First-principles data

Task: estimate the r²SCAN-D4//ωB97X-D3(BJ) result for the protolytic elimination of H$_{2}$ from GeH$_{3}$OH + H$_{2}$O to form GeH$_{2}$(OH)$_{2}$ in the gas phase.
Answer: enthalpy of reaction at 298 K -39.9 kJ mol⁻¹

Q: What does r²SCAN+rVV10 give for the reaction Si-N + HCl → Si-Cl + H-N of one molecule with one Si-N bond in Si$_{2}$N$_{2}$O in non-crystalline form (at one 1.87 Å Si–N bond selected for a low-energy product, attacked Si coordinated by 1 O and 3 N, leaving N by 3 Si at 89° and 153° to that bond) (remark: this method missed its lab check on reaction energies; a learned potential made the glass)?
A: The ΔG$_{rxn}$ (25 °C, each gas at 1 bar) is -0.67 eV, the ΔG$_{rxn}$ (400 °C, each gas at 1 bar) is -0.06 eV and the ΔG$_{rxn}$ (900 °C, each gas at 1 bar) is 0.73 eV.

Task: estimate the PBEsol on r²SCAN geometries result for vacancy-mediated Al diffusion in hafnium carbide HfC in Fm$\bar{3}$m (at a Hf lattice site with a paired Hf vacancy, rich limits bounded by the pure elements or by spontaneously forming vacancies, no competing compounds included) (remark: the same calculation in r2SCAN missed its lab check; a lower path may be missing; diffusion in real samples may be far faster).
Answer: activation energy for diffusion including vacancy formation in the hafnium-rich limit 11.97 eV and activation energy for diffusion including vacancy formation in the carbon-rich limit 10.75 eV

Q: What does rev-vdW-DF2 give for the reaction Ni(acac)2(g) + 16 O3(g) → Ni(s) + 10 CO2(g) + 7 H2(g) + 16 O2(g) (acac: acetylacetonate) (remark: this method missed its lab check, putting depositions too far uphill)?
A: The electronic energy of reaction is -51.12 eV, the free energy of reaction, ΔG$_{r}$, at 200 °C and a partial pressure of 1 bar for each gas is -62.45 eV, the free energy of reaction, ΔG$_{r}$, at 300 °C and a partial pressure of 1 bar for each gas is -64.59 eV and the free energy of reaction, ΔG$_{r}$, at 400 °C and a partial pressure of 1 bar for each gas is -66.70 eV.

Task: estimate the r²SCAN with semicore states result for an O atom (bonded to 1 In and 2 Ga at 1.86 to 2.05 Å) in amorphous In-Ga-Zn-O (In:Ga:Zn = 3:1:1) (pristine, quenched model 7) (remark: such values missed their lab check; a learned potential made the glass).
Answer: ¹⁷O quadrupolar coupling constant C_Q 6.07 MHz

Q: What does G0W0@ωB97X-D3(BJ)//ωB97X-D3(BJ) give for gaseous AsH(OMe) (name: hydrido(methoxo)arsenic) (remark: not checked against measurements)?
A: The electron binding energy of occupied level 7, numbered downward from the highest with degenerate levels taken together is 15.5 eV, the electron binding energy of occupied level 8, numbered downward from the highest with degenerate levels taken together is 15.6 eV, the electron binding energy of occupied level 9, numbered downward from the highest with degenerate levels taken together is 15.8 eV, the electron binding energy of occupied level 10, numbered downward from the highest with degenerate levels taken together is 19.2 eV, the electron binding energy of occupied level 11, numbered downward from the highest with degenerate levels taken together is 20.0 eV and the electron binding energy of occupied level 12, numbered downward from the highest with degenerate levels taken together is 22.8 eV.

Q: What does DFT (r2SCAN) give for vacancy-mediated Hf diffusion in IrAl intermetallic in Pm$\bar{3}$m (substituting for Al, as a complex with a vacant Al site) (remark: not checked against measurements; the ideal crystal is unstable in this method; activation energies built on it missed their lab check)?
A: The migration energy for three-dimensional diffusion is 3.65 eV and the highest transition-state energy among the impurity hops, referenced to the ground-state impurity–vacancy complex is 3.65 eV.

Q: What does r²SCAN ΔSCF give for the O atom (of those within 4 Å) whose 1s level changes most at an O vacancy holding one H (charge +1) in amorphous In-Ga-Zn-O (In:Ga:Zn = 5:1:6) (remark: not checked against measurements; a learned potential made the glass; some sites include a lasting rearrangement of the glass)?
A: The 1-standard-deviation spread of the O 1s XPS chemical shift over 21 sites is 0.39 eV.

Task: estimate the HSE06-D3(BJ)//r²SCAN+rVV10 result for the reaction OH* + EtSH → SEt* + H2O (surface group's replacement) on hydroxylated hexagonal La2O3(0001), with 10.0 OH per nm² (1.20 nm² cell) (remark: not checked against measurements; a barrierless path may exist; a higher saddle may lie on the way; a lower path may exist; the product isn't quite the equation's; the saddle covers only a later part of the step; the saddle covers only part of the step).
Answer: reverse activation barrier with an intermediate as starting state 0.07 eV

Q: What does LAK on r²SCAN geometries give for an O atom (bonded to 1 In and 2 Ga; 2.72 Å from the defect) at interstitial H (charge -1; as H on metal; nearest metals Ga at 1.6 Å, Ga at 2.2 Å, Ga at 2.6 Å, In at 2.8 Å and Ga at 3.1 Å) in amorphous In-Ga oxide (In:Ga = 1:2) (remark: such values missed their lab check; a learned potential made the glass; usually not the lowest form at this charge)?
A: The ¹⁷O quadrupolar coupling constant C_Q is -4.47 MHz.

Q: What does RPBE//r²SCAN+rVV10 give for Al$_{2}$O$_{3}$ (amorphous, initially bare) after HBr adsorption to a surface coverage of 9.9 per square nanometer (periodic surface cell, 1.11 nm² in area) (remark: a rebuilt layer, which a real surface needn't reach; one patch of a glass that a learned potential made)?
A: The surface-modification-induced change in vacuum level relative to the electrostatic potential at the slab center is 1.74 eV.

Task: estimate the PBEsol on HSE06 geometries result for a Cd–H defect pair (Cd$_\text{Ga}$–H$_\text{i}$) in zincblende GaP (charge -1, spin 1/2, about C3v symmetry, nucleus: Cd with 4 P at 2.50 to 2.68 Å, part of the defect, 4.18 Å from the atom with the most spin) (remark: this charge is never the stable one).
Answer: net unpaired spin inside the atomic Voronoi polyhedron 0.141 electrons

Task: estimate the DFT (r2SCAN) result for an O atom (bonded to 4 In; 2.98 Å from the defect) at an O vacancy (charge 0; the missing O was bonded to 4 In; nearest metals In at 2.0 Å, In at 2.1 Å, In at 2.3 Å, In at 2.8 Å and In at 3.4 Å) in am-In$_{2}$O$_{3}$ (remark: such values missed their lab check; a learned potential made the glass; the structure isn't a minimum in HSE06; it may ionize in a larger cell).
Answer: ¹⁷O quadrupolar coupling constant C_Q -2.47 MHz and EFG tensor asymmetry 0.16

Q: What does ωB97M-V//ωB97X-D3(BJ) give for the gas-phase dissociation GaMe2(iPr-amd)⁺ → GaMe2⁺ + iPr-amd (iPr-amd: N,N'-diisopropylacetamidinato) (remark: not checked against measurements)?
A: The ΔE$_{diss}$(0 K) is 2.93 eV.

Q: What does HISS + one-dimensional multiphonon theory with HSE06 coupling give for a vacancy of Sb in zinc-blende GaSb in F-43m (net spin 1 μB at charge 0 and 0 μB at charge -1) (remark: one charge is never the lowest (negative U); the same atoms are lower as another defect; one vibration describes it poorly; from an extrapolated curve; near or past the s-wave limit, so it only shows fast capture; such values missed their lab check badly, and real capture can be far faster)?
A: The hole-capture cross section of the -1 charge state at room temperature, direct multiphonon process is 2.5e-13 cm².

Q: What does r²SCAN+rVV10 give for a 4-atom Mo cluster on the bare m-WO$_{3}$(001) surface (lowest-energy isomer identified, without surface reaction) (remark: this method missed its lab check; an atom lies within the surface)?
A: The energy per metal atom referenced to the bulk phase of the metal is 1.75 eV, the average energy per atom needed to remove all atoms of the cluster from the surface to vacuum as free atoms is 4.24 eV and the fragmentation energy into adsorbed clusters of 2 and 2 atoms is 0.34 eV.

Task: estimate the r²SCAN+rVV10 result for initially bare rutile SnO2(110), after replacing 1.6 O per nm² by 2 F each (1.29 nm² cell) (remark: sensitive to the slab's thickness).
Answer: Bader charge state (average net charge) of newly added F attached to 2 Sn -0.74 e and d_F-Sn (avg.), added F bound to 2 Sn 2.100 angstrom

Q: What does B2GP-PLYP-D3(BJ)//ωB97X-D3(BJ) give for the gas-phase dissociative electron attachment e⁻ + Pt(CO)3(SMe2) → Pt(CO)3⁻ + Me2S (remark: not checked against measurements)?
A: The reaction threshold energy from thermochemistry at 0 K is -0.69 eV.

Task: estimate the PBEsol on HSE06 geometries result for a Zr–N defect pair (Zr$_\text{Al}$–N$_\text{i}$) in 2H-AlN (charge +1, spin 1/2, about C1 symmetry, nucleus: Al with 4 N at 1.86 to 1.91 Å, 2.42 Å from the atom with the most spin).
Answer: e²qQ/h of ²⁷Al 11.6 MHz and net unpaired spin inside the atomic Voronoi polyhedron 0.024 electrons

Q: What does hybrid DFT (HSE06) give for a N–H defect pair (N$_\text{O}$–H$_\text{i}$) in indium gallium zinc oxide InGaZnO$_{4}$ in P2/m (cations ordered, O site, first shell of 2 Ga + 2 Zn with mean distance 2.03 Å, m$_{tot}$ = 1 μB at q = +3 and 0 μB at q = +2, metastable (not lowest-energy) state at q = +2) (remark: one charge is never the lowest (negative U); the pair isn't bound at some charges)?
A: The ΔQ (+3/+2) is 3.32 amu^½ Å and the maximum atomic displacement between charge states +3 and +2 is 0.25 angstrom.

Q: What does hybrid DFT (HSE06) give for interstitial-type Cu defect near the boundary of non-crystalline HfO$_{2}$ on non-crystalline InGaZn$_{4}$O$_{7}$ (located 1.7 Å inside the amorphous InGaZn$_{4}$O$_{7}$ layer from interface 2, coordinated by 4 O at charge +3 and by 3 O + 2 Zn at charge +1) (remark: one site in one model; the glass itself may hold the carrier; includes a wider rearrangement of the stack; the defect moves or rebonds away from this site; its depth differs with its charge; includes rebonding)?
A: The Franck–Condon (vertical) transition level from charge +3 to +2, above E$_{v}$ of a-InGaZn$_{4}$O$_{7}$ is 2.04 eV, the lattice relaxation energy following the vertical +3 → +2 transition is 1.36 eV and the ΔQ (+3/+2) is 36.8 amu^½ Å.

Q: What does transition-state theory with Eckart tunneling on r²SCAN-D4//ωB97X-D3(BJ) give for the gas-phase ligand exchange TaH3Cl2 + SiH4 → TaH4Cl + SiH3Cl (remark: not checked against measurements)?
A: The log10 of the high-pressure-limit rate constant (cm³ molecule⁻¹ s⁻¹) at 100 °C is -26.5, the log10 of the high-pressure-limit rate constant (cm³ molecule⁻¹ s⁻¹) at 200 °C is -23.0, the log10 of the high-pressure-limit rate constant (cm³ molecule⁻¹ s⁻¹) at 300 °C is -21.4 and the log10 of the high-pressure-limit rate constant (cm³ molecule⁻¹ s⁻¹) at 400 °C is -20.2.

Q: What does BEEF-vdW on rescaled rev-vdW-DF2 geometries give for P migration toward the Si-terminated (011) face of IrSi from below (cell axes with b < a < c, 1.3 P/nm², from the most stable site within the top 2.15 Å out to the most stable site on the surface) (remark: not checked against measurements; a host atom moved far off its site; metastable, as a structure with a displaced host atom lies over 1 eV lower; a lower route may have been missed; the saddle leads to a state with a displaced host atom)?
A: The E$_{a}$ (overall, without ZPE) is 0.22 eV.

Task: estimate the r²SCAN+rVV10 result for a single Mo adatom on Ru(0001) with a quarter monolayer of I (remark: this method missed its lab check on metal adatoms; the slab's magnetism may be an artefact; the added element's arrangement is assumed).
Answer: atomic adsorption energy with respect to the isolated atom (negative means binding) -4.616 eV

Task: estimate the harmonic transition-state theory on RPBE//rev-vdW-DF2 result for the reaction Mo((CH3)3CN)2Cl2* → Mo((CH3)3CN)Cl2* + (CH3)3CN* on Mo(110) precovered with 14.3 Zn per nm² (1.75 nm² cell) (remark: the barrier may be far too high, as the top wasn't joined to the reactant; no saddle, as the path falls straight to the products; may be too fast, as any rise to the separated fragments isn't counted).
Answer: log10 γ at 300 °C, γ = reaction probability per gas-surface collision -25.5

Q: What does DFT (r2SCAN) give for Co substituting for Ni at the coincidence interface of NiAl(110) with O-terminated α-quartz SiO2(0001) (substituting for Ni 3.1 Å from the interface plane, one solute atom per 1.74 nm², matched at 15:8 surface cells, rotated by 30°, SiO2 strained by 2.9% and 0.8%) (remark: not checked against measurements; an idealized interface, with no sites tried inside the SiO2; the partner has distorted)?
A: The energy of the segregated solute minus that of the solute on a substitutional site in bulk NiAl is -0.03 eV.

Q: What does r²SCAN on HSE06 geometries give for an As–F defect pair (As$_\text{Si}$–F$_\text{C}$) in 4H-SiC in P6$_{3}$mc (4H polytype, charge +1, spin 1/2, on the hexagonal site of Si and the quasi-cubic site of C, about C1 symmetry, nucleus: Si with 4 C at 1.88 to 1.90 Å, 3.11 Å from the atom with the most spin)?
A: The net unpaired spin inside the atomic Voronoi polyhedron is 0.011 electrons.

Task: estimate the optB88-vdW//rev-vdW-DF2 result for Hf(CH$_{3}$) on the Hf/N-terminated (100) surface of HfN (remark: the same calculation in rev-vdW-DF2 missed its lab check).
Answer: formation energy referenced to solid Hf and gas-phase CH$_{4}$ and H$_{2}$ 1.45 eV

Q: What does r²SCAN+rVV10//rev-vdW-DF2 give for SiCH3 adsorbed on Ni/Si-terminated NiSi(010) (axes b < a < c) (remark: the same calculation in rev-vdW-DF2 missed its lab check)?
A: The formation energy relative to CH$_{4}$(g), SiH$_{4}$(g) and H$_{2}$(g) is -0.78 eV.

Q: What does r²SCAN on r²SCAN+rVV10 geometries give for an O atom (in HO2; bonded to H and O, and to Ti of the surface; donating an H bond to O) of the adsorbed product of the step OH* + H2O2 → OOH* + H2O on TiO$_{2}$(001) (anatase, hydroxylated, terminal OH at 4.7 nm⁻²) (adsorption density 0.78 nm⁻²) (remark: the real surface's full reconstruction is left out; the product may have lower forms)?
A: The Bader effective charge of oxygen in the ground state is -0.69 e.

Q: What does r²SCAN+rVV10//rev-vdW-DF2 give for the reaction CH3CH2OH* → CH2CH2OH* + H* on Rh(111) precovered with 9.9 F per nm² (1.01 nm² cell) (remark: the same calculation in rev-vdW-DF2 missed its lab check on clean surfaces' barriers; any barrier to entering the layer is left out; the slab's lower magnetic state isn't used)?
A: The transition-state level on the energy profile, with the gas-phase reactant as zero is -1.09 eV.

Q: What does DD-r²SCAN give for C incorporated on the O sublattice in monoclinic ZrO$_{2}$ in P2$_{1}$/c (O site, CN = 3 (Zr), d$_{avg}$ = 2.09 Å, M = 0 μB (q = +6), 1 μB (q = +5)) (remark: it has rearranged away from the named sites; one charge is never the lowest (negative U); an unsure charge correction; the host also self-traps holes; such barriers missed their lab check, and real ones can be far lower)?
A: The ΔE$_{b}$ for hole capture, q = +5 (classical, from potential energy curves along the configuration coordinate) is 0.17 eV and the activation barrier for capture of a hole at charge +5, Marcus model is 0.26 eV.